Simulation summary

Formula & Space group & System & observed & Method & Result \\
\hline
Ti2Hg4O & P-3m1 & - & - & r2SCAN meta-GGA & crystal density 12.00 g/cm^3; cohesive energy per atom 2.75 eV/atom; DOS at the Fermi level 0.496 per eV per atom \\
CsAuTe & Pmma & - & - & DFT (PBE) & crystal density 5.89 g/cm^3; energy above the convex hull of competing phases -53 meV/atom; cohesive energy per atom 2.79 eV/atom \\
LiVI3 & R-3 & - & - & r²SCAN+rVV10 & crystal density 4.89 g/cm^3; energy above the convex hull of competing phases 39 meV/atom; cohesive energy per atom 3.20 eV/atom \\
CdBe3Te4 & I-42m & - & - & r²SCAN+rVV10 & crystal density 5.38 g/cm^3; energy above the convex hull of competing phases 37 meV/atom; cohesive energy per atom 3.31 eV/atom \\
Li8TlPb & R-3m & no spin & - & r2SCAN meta-GGA & crystal density 4.18 g/cm^3; cohesive energy per atom 2.04 eV/atom; DOS at the Fermi level 0.24 per eV per atom \\
NaSi2BO6 & C2 & - & - & r2SCAN meta-GGA & crystal density 2.60 g/cm^3; energy above the convex hull of competing phases 23 meV/atom; cohesive energy per atom 6.15 eV/atom \\
BaLa2O4 & Fd-3m & - & - & r2SCAN meta-GGA & crystal density 5.51 g/cm^3; energy above the convex hull of competing phases 22 meV/atom; cohesive energy per atom 6.45 eV/atom \\
Hg2PtBr6 & P-1 & - & - & r²SCAN+rVV10 & crystal density 6.99 g/cm^3; energy above the convex hull of competing phases 74 meV/atom; cohesive energy per atom 2.22 eV/atom \\
wurtzite HgTe & P63mc & - & HgTe (F-43m): cohesive energy 295 kJ/mol (heats of formation); HgTe (zincblende, F-43m): density 8.08 g/cm³ & r2SCAN meta-GGA & crystal density 7.67 g/cm^3; energy above the convex hull of competing phases 7 meV/atom; cohesive energy per atom 1.56 eV/atom; DOS at the Fermi level 0.005 per eV per atom \\
NiCoFe4O8 & C2/m & - & - & r²SCAN+U & crystal density 5.30 g/cm^3; energy above the convex hull of competing phases 0 meV/atom \\
Na3CdO(PO4) & Pna21 & - & - & r2SCAN meta-GGA & crystal density 3.77 g/cm^3; cohesive energy per atom 4.28 eV/atom \\
CsCrCoP2 & I-4m2 & - & - & r2SCAN meta-GGA & crystal density 4.67 g/cm^3; energy above the convex hull of competing phases 30 meV/atom; cohesive energy per atom 3.67 eV/atom; DOS at the Fermi level 0.34 per eV per atom \\
YAuSe2 & C2/m & - & - & r²SCAN+rVV10 & crystal density 6.57 g/cm^3; cohesive energy per atom 4.65 eV/atom \\
CdTcBr6 & P312 & - & - & r²SCAN+rVV10 & crystal density 4.81 g/cm^3; energy above the convex hull of competing phases -4 meV/atom; cohesive energy per atom 2.86 eV/atom \\
FrVOF3 & P4bm & - & - & r²SCAN+rVV10 & crystal density 5.84 g/cm^3; energy above the convex hull of competing phases 41 meV/atom \\
Ta5Ni2Ge & Fmmm & no spin & - & r2SCAN meta-GGA & crystal density 14.51 g/cm^3; cohesive energy per atom 6.87 eV/atom; DOS at the Fermi level 0.83 per eV per atom \\
KMn2O4 & P21/m & - & - & r²SCAN+U & crystal density 3.73 g/cm^3; energy above the convex hull of competing phases -50 meV/atom \\
beta-molybdenum diboride & R-3m & - & density 7.12 g/cm³ (rhomb); MoB2 (hexagonal, P6/mmm): cohesive energy 6.55 eV per atom (atomization energy from thermochemical data at 298 K) & r2SCAN meta-GGA & crystal density 7.14 g/cm^3; energy above the convex hull of competing phases -51 meV/atom; cohesive energy per atom 6.45 eV/atom; DOS at the Fermi level 0.30 per eV per atom \\
YCoB & P4/nmm & - & - & DFT (PBE) & crystal density 5.55 g/cm^3; energy above the convex hull of competing phases -13 meV/atom; cohesive energy per atom 5.65 eV/atom; DOS at the Fermi level 0.55 per eV per atom \\
NbMoO2F4 & P-1 & - & - & r²SCAN+U & crystal density 3.91 g/cm^3 \\
BaSnP & P4/nmm & - & - & r²SCAN+rVV10 & crystal density 4.94 g/cm^3; energy above the convex hull of competing phases 27 meV/atom; cohesive energy per atom 3.96 eV/atom; DOS at the Fermi level 0.34 per eV per atom \\
ReNCl4 & I4 & - & - & r²SCAN+U+rVV10 & crystal density 4.20 g/cm^3 \\
Cs2TlBiF6 & Fm-3m & - & - & r²SCAN+rVV10 & crystal density 5.76 g/cm^3; energy above the convex hull of competing phases 41 meV/atom; cohesive energy per atom 3.81 eV/atom \\
VCoP & Pnma & - & - & r2SCAN meta-GGA & crystal density 6.85 g/cm^3; cohesive energy per atom 5.10 eV/atom; DOS at the Fermi level 0.074 per eV per atom \\